{"compound": "BiSb3SeTe5", "space_group": "Cm, No. 8", "system": "two-dimensional structure, thickness 1 layer", "method": "PBE+D3(BJ)", "average distance from each atom to its closest neighbor [Å]": 2.999, "thickness between the outermost atoms [Å]": 7.432, "a-axis lattice constant [Å]": 4.224, "lattice parameter b [Å]": 7.322}
{"compound": "W2CSi", "space_group": "P-6m2, No. 187", "method": "DFT-r2SCAN", "Debye characteristic temperature from elastic data [K]": 520.3}
{"compound": "Li4Cl3I", "space_group": "R-3m, No. 166", "method": "DFT (LDA)", "V/N [Å³ per atom]": 18.0}
{"compound": "BiCdO2Cl", "space_group": "P2_1/m, No. 11", "system": "two-dimensional structure, thickness 1 layer", "method": "PBE+D3", "ionisation energy [eV]": 6.62}
{"compound": "Mo4S5TeSe2", "space_group": "Pm, No. 6", "method": "DFT (LDA)", "heat of formation [eV atom⁻¹]": -0.86}
{"compound": "Sn4Sr3BaO12", "space_group": "Pmm2, No. 25", "method": "DFT-PBEsol", "effective mass of electrons [m_0]": 0.33}
{"compound": "ZnCdC2O6", "space_group": "R-3", "method": "PBE+D3", "E_mix (ref. CdCO3 and ZnCO3, both R-3c) [meV/atom]": -0.190}
{"compound": "W3MoS5Se3", "space_group": "P3m1", "system": "Cl substituting for Se (site 1 of 3), 1 in 9", "method": "PBE+D3(BJ)", "a-axis lattice constant [Å]": 3.187, "lattice parameter c [Å]": 24.73, "⟨d⟩ from the doped site to its 3 NNs [Å]": 2.504, "atomic volume change ΔΩ/Ω0 [%]": -0.653}
{"compound": "Y2Si3N4O3", "space_group": "P-421m", "system": "(100) surface, 7.6 Å film", "method": "DFT-PBEsol", "theoretical direct gap Eg,dir [eV]": 1.469}
{"compound": "FeB-type HfSi", "space_group": "Pnma", "system": "(100) surface, 3.4 Å film", "method": "DFT-PBEsol", "E_vac − EF [eV]": 3.24}
{"compound": "CaBaSi4", "space_group": "P2/m, No. 10", "system": "Rb-on-Ba substitution, site fraction 1/4", "method": "DFT-PBE", "substitution energy E_sub [eV]": 1.52}
{"compound": "Hf4Se3S5", "space_group": "Cm, No. 8", "system": "two-dimensional structure, thickness 1 layer", "method": "HSE06@PBE", "electron affinity χ [eV]": 4.71}
{"compound": "Sn2SiGeO8", "space_group": "P1", "method": "DFT-PBE", "mean interatomic distance between germanium and its 4 nearest neighbouring atoms [Å]": 1.761}
{"compound": "AgMg2Li", "space_group": "Fm-3m, No. 225", "system": "(110) facet, film thickness 4.7 Å", "method": "DFT-PBE", "average distance from each atom to its closest neighbor [Å]": 2.824, "slab thickness between the outermost nuclei [Å]": 3.077, "shortest interatomic distance d_min [Å]": 2.770}
{"compound": "Hf3GeSe6S2", "system": "sheet", "method": "DFT-PBE", "average distance from each atom to its closest neighbor [Å]": 2.604, "thickness between the outermost atoms [Å]": 3.154, "a-axis lattice constant [Å]": 7.438, "mean interatomic distance between germanium and its 6 nearest neighbouring atoms [Å]": 2.637, "mean interatomic distance between hafnium and its 6 nearest neighbouring atoms [Å]": 2.638}
{"compound": "Ni6Fe", "space_group": "C2/m, No. 12", "system": "(100) facet, film thickness 4.1 Å", "method": "EAM (force field)", "γ_surf [J/m^2]": 1.95}
{"compound": "TiZrO4", "space_group": "P2/c, No. 13", "method": "PET-MAD-S 1.6 (machine-learned potential)", "V/N [Å³ per atom]": 12.9}
{"compound": "In2PSb", "space_group": "R3m, No. 160", "system": "(11-20) facet, film thickness 8.9 Å", "method": "DFT-PBEsol", "theoretical direct gap Eg,dir [eV]": 0.818}
{"compound": "MnO", "space_group": "R-3m", "system": "neutral O vacancy, 28-atom cell", "method": "vdW-DF", "total magnetic moment per cell [μ_B]": 0.000, "largest local magnetic moment (spin contribution) [μ_B]": 4.374}
{"compound": "MgZn4SSe4", "space_group": "R3m", "system": "(11-20) surface, 4.0 Å film", "method": "vdW-DF-C09", "electron affinity χ [eV]": 3.18}
{"compound": "ZnNi", "system": "(110)-oriented film, ≈8-Å-thick layer", "method": "DFT-PBE", "E_vac − EF [eV]": 4.49}
{"compound": "W2GeSi3", "space_group": "P4mm, No. 99", "system": "(110) facet, film thickness 9.2 Å", "method": "DFT-PBE", "average distance from each atom to its closest neighbor [Å]": 2.535, "slab thickness between the outermost nuclei [Å]": 7.509, "shortest interatomic distance d_min [Å]": 2.463}
{"compound": "VSnS2Se2", "system": "sheet", "method": "PW91", "electronic density of states near the Fermi level (within about 0.4 eV) [states/eV per atom]": 0.562, "spin polarization ratio near the Fermi energy [%]": 53.07, "largest local magnetic moment (spin contribution) [μ_B]": 0.953}
{"compound": "Hf3S4Se2", "space_group": "Cm, No. 8", "system": "two-dimensional structure, 2 layers thick", "method": "DFT-PBEsol", "ionisation energy [eV]": 5.86}
{"compound": "ZrHfBr4Cl4", "space_group": "P2, No. 3", "method": "PBE+D3(BJ)", "mean nearest-neighbour (NN) separation for chlorine [Å]": 2.412, "mean nearest-neighbour (NN) separation for bromine [Å]": 2.553}
{"compound": "W3NbS8", "space_group": "Cm, No. 8", "method": "r2SCAN+D3(BJ)", "theoretical energy gap [eV]": 0.00}
{"compound": "AlCo", "space_group": "R-3m, No. 166", "system": "(10-10) facet, film thickness 4.6 Å", "observed": "bulk AlCo (Pm-3m): band gap = 0 eV (metallic, no gap)", "method": "DFT-r2SCAN", "theoretical energy gap [eV]": 0.00}
{"compound": "Au2ZnSiO4", "space_group": "P-3m1", "system": "P substituting for O (3-fold site), 1 in 16", "method": "DFT-PBE", "remark": "doubtful", "electronic density of states near the Fermi level (within about 0.4 eV) [states/eV per atom]": 0.405}
{"compound": "CdMgS2", "space_group": "P3m1, No. 156", "system": "neutral interstitial S, 36-atom supercell, referenced to the pure elements", "method": "DFT-r2SCAN", "remark": "doubtful", "E_f [eV]": 1.38}
{"compound": "PdTiSi2", "space_group": "Pmn2_1, No. 31", "system": "(100) facet, film thickness 3.9 Å", "method": "MACE-MPA-0 (machine-learned potential)", "γ_surf [J/m^2]": 1.25}
{"compound": "ZnMgCl4", "space_group": "P2/m, No. 10", "system": "two-dimensional structure, thickness 1 layer", "method": "PBE+D3(BJ)", "heat of formation [eV atom⁻¹]": -1.54}
{"compound": "Pd3P2S8", "space_group": "P-3m1, No. 164", "system": "Sb-on-P substitution, site fraction 1/4", "method": "PBE+D3(BJ)", "a-axis lattice constant [Å]": 6.821, "lattice parameter c [Å]": 7.391, "⟨d⟩ from the doped site to its 4 NNs [Å]": 2.407, "atomic volume change ΔΩ/Ω0 [%]": 2.783}